## pristine Ta(110), inhibitor layer of aniline (bound by aniline → C6H6N* + ½ H2), 1.23 nm² cell, 0.8 molecules per nm²
r²SCAN+rVV10 results
van der Waals footprint of the molecules as a fraction of the surface area: 0.31
diameter of the largest pinhole in the layer: 6.6 Å
mean molecular height above the surface, measured to the topmost atom: 3.1 Å

## pristine W(110), inhibitor layer of 1,2-ethanedithiol (bound by ethanedithiol → C2H5S2* + ½ H2), 1.48 nm² cell, 0.7 molecules per nm²
r²SCAN+rVV10 results
van der Waals footprint of the molecules as a fraction of the surface area: 0.19
diameter of the largest pinhole in the layer: 9.1 Å
mean molecular height above the surface, measured to the topmost atom: 4.3 Å

## bare Mo(110), inhibitor layer of hexanethiol (bound by HexSH → C6H13S* + ½ H2), 1.54 nm² cell, 0.7 molecules per nm²
r²SCAN+rVV10 results
van der Waals footprint of the molecules as a fraction of the surface area: 0.27
diameter of the largest pinhole in the layer: 8.3 Å
mean molecular height above the surface, measured to the topmost atom: 5.0 Å

## pristine Ru(10-10), inhibitor layer of butanethiol (bound by BuSH → C4H9S* + ½ H2), 0.92 nm² cell, 1.1 molecules per nm²
r²SCAN+rVV10 results
remark: its electronic state is in doubt
van der Waals footprint of the molecules as a fraction of the surface area: 0.37
diameter of the largest pinhole in the layer: 5.9 Å
mean molecular height above the surface, measured to the topmost atom: 3.9 Å

## bare TiN(100), inhibitor layer of (dimethylamino)dimethyl(octyl)silane (bound by SiMe2(nOct)(NMe2) → SiC12H28N* + ½ H2), 1.78 nm² cell, 0.6 molecules per nm²
r²SCAN+rVV10 results
remark: this layer may not form
van der Waals footprint of the molecules as a fraction of the surface area: 0.45
diameter of the largest pinhole in the layer: 7.0 Å
mean molecular height above the surface, measured to the topmost atom: 5.7 Å

## m-HfO2(-111) with surface hydroxyls present as bridging OH (2.3 nm⁻²) and terminal OH (2.3 nm⁻²), inhibitor layer of aniline (bound by aniline + OH* → C6H6N* + H2O), 1.31 nm² cell, 0.8 molecules per nm²
r²SCAN+rVV10 results
van der Waals footprint of the molecules as a fraction of the surface area: 0.26
diameter of the largest pinhole in the layer: 7.9 Å
mean molecular height above the surface, measured to the topmost atom: 3.2 Å

## pristine Co(0001), inhibitor layer of trimethoxy(propyl)silane (bound by Si(nPr)(OMe)3 → SiC6H15O3* + ½ H2), 1.47 nm² cell, 0.7 molecules per nm²
r²SCAN+rVV10 results
remark: a molecule has in effect broken
van der Waals footprint of the molecules as a fraction of the surface area: 0.37
diameter of the largest pinhole in the layer: 6.5 Å
mean molecular height above the surface, measured to the topmost atom: 5.0 Å